DFT results

Within RPBE//r2SCAN+rVV10, the reaction H2(g) + CH3* → H* + CH4(g) (exchange with a surface group; the molecule's H atom bonds to the surface group's C atom, and the rest of the molecule stays on the surface) at a surface Ga atom on mixed-dimer (2×4) reconstruction of otherwise bare GaP(001) (a neighbouring P bears H, 2.36 nm² cell) (remark: not checked against measurements) is found to have an activation energy from the adsorbed state of 1.90 eV, a transition-state energy relative to the separated reactants of 1.94 eV, an E_a,rev (from adsorbed products) of 2.35 eV and an effective energy barrier including the desorption step (largest climb from any state to any later state) of 1.94 eV.
The reaction CH3* + H* → CH2* + H2(g) (elimination from an adsorbed fragment; the group's H leaves with the other site's H) at two bonded surface atoms (Ga-CH3 and N-H) on otherwise clean GaN(10-10) (1.32 nm² cell) was studied in HSE06-D3(BJ)//r2SCAN+rVV10 (remark: not checked against measurements), where its energy barrier equals 4.84 eV.
Within rev-vdW-DF2//r2SCAN+rVV10, the reaction SiH3CH3(g) → SiH3* + CH3* (dissociative adsorption; SiH3 goes to the Si rest atom and CH3 to the Si adatom) at an adatom and the nearest rest atom (bare Si and bare Si) on clean Si(111)-2×2 with adatoms (1.54 nm² cell) (remark: r2SCAN+rVV10 missed its lab check on barriers) is found to have an activation energy from the adsorbed state of 1.16 eV, a transition-state energy relative to the separated reactants of 0.78 eV, a reverse activation energy of 2.63 eV and an overall barrier E_b (biggest climb from any state to a downstream state in the energy diagram) of 1.16 eV.
The reaction OH* + BuSH → SBu* + H2O (BuSH = butanethiol) on β-Si3N4(0001) with surface group densities of 6.0 nm⁻² (OH) and 6.0 nm⁻² (NH) (1.50 nm² cell) was studied in optB88-vdW//r2SCAN+rVV10 (remark: r2SCAN+rVV10 missed its lab check on barriers; the slab has a lower form), where its activation barrier from the adsorbed state equals 2.41 eV and its transition-state energy relative to the separated reactants equals 1.70 eV.
Within HSE06-D3(BJ)//r2SCAN+rVV10, the etch step *In + *PH + HF(g) + HF(g) → *In-F + *PH-H + HF(g) (HF splitting its H-F bond over In and PH, with a second HF as the proton's relay) on InP(100)-(2×2), ending in P dimers with one H each (1.39 nm² cell) (remark: not checked against measurements) is found to have an activation energy from the adsorbed state of 0.92 eV, a transition-state energy relative to the separated reactants of -0.03 eV and a reverse reaction barrier with an intermediate as the initial state of 0.85 eV.
The etch step (*Si)2GeH2 + H(g) → (*Si)GeH3 + *Si• (H• breaking the Ge-Si back bond, from the Ge side; once the site has reacted with 1 H2) on Si0.5Ge0.5(100)-(2×1) with its dimer atoms each bearing one H (at a site where one Ge atom starts bonded to H at 1.53, H at 1.54, Si at 2.39, Si at 2.40 Å, 1.22 nm² cell) was studied in r2SCAN+rVV10 (remark: this method missed its lab check on barriers; no saddle was found; one random arrangement of the alloy; semilocal DFT tends to lower or remove radicals' barriers), where its energy barrier from the start of the reaction path equals 0.00 eV.
Within ωB97M-V//r2SCAN+rVV10, the reaction O-H* + Ru(tmm)(CO)3 → O-Ru(CO)3(tmm·H)* (Ru(tmm)(CO)3 = tricarbonyl(trimethylenemethane)ruthenium) on methylated amorphous SiO2 with 2.8 × 10¹⁴ Si-CH3/cm² and 1.4 × 10¹⁴ OH/cm² (SiOCH model) (1.45 nm² cell) (remark: r2SCAN+rVV10 missed its lab check on barriers; one patch of a glass that a learned potential made; the saddle may be that of another motion; the slab may have a lower form) is found to have an activation barrier from the adsorbed state of 1.27 eV and a transition-state energy relative to the separated reactants of 0.63 eV.
The reaction HfCpCl3 → Hf(C5H5)Cl2* + Cl* (HfCpCl3 = trichloro(cyclopentadienyl)hafnium) on bare Pt(111) (1.07 nm² cell) was studied in rev-vdW-DF2//r2SCAN+rVV10 (remark: r2SCAN+rVV10 missed its lab check on barriers; its electronic state is in doubt), where its activation barrier from the adsorbed state equals 0.22 eV and its transition-state energy relative to the separated reactants equals -1.26 eV.